{"formula": "the reaction CH3C(C)NC* → CH2C(C)NC* + H* on Co/Si-terminated CoSi(100)", "xc": "optB88-vdW//rev-vdW-DF2", "remark": "not checked against measurements", "reaction energy (each species adsorbed separately) [eV]": 0.32}